DFT results

PBE gives Ag1 In4 Pt1 (P4/mmm, #123) a lattice constant a of 4.628 Å, a lattice constant c of 6.807 Å, a density of 8.683 g/cm³ and a mean distance to the nearest neighbour of 2.841 Å. PBE predicts that N2 Ta1 V1 (Imm2, #44) (-4.5% [010] uniaxial strain) has a lattice constant a of 2.901 Å, a lattice constant b of 10.63 Å, a lattice constant c of 4.981 Å, a density of 11.24 g/cm³, a mean distance to the nearest neighbour of 2.096 Å and a shortest distance from V to its first shell of neighbours of 2.094 Å. PBE+D3(BJ) gives Ag3AuI4 (P3m1) (-0.5% biaxial strain in the (0001) plane) a lattice constant a of 4.378 Å, a lattice constant c of 14.69 Å, a density of 7.000 g/cm³, a mean distance to the nearest neighbour of 2.864 Å, a shortest distance from Ag to its first shell of neighbours of 2.865 Å and a longest distance from Ag to its first shell of neighbours of 2.957 Å. PBE gives Br2 Cs2 F4 Zr1 (P4/mmm, #123) (-1% [001] uniaxial strain) a lattice constant a of 4.520 Å, a density of 3.947 g/cm³, a mean distance to the nearest neighbour of 2.630 Å, a shortest distance from Zr to its first shell of neighbours of 1.981 Å, a longest distance from Zr to its first shell of neighbours of 1.981 Å and a mean transverse strain of 0.035 %.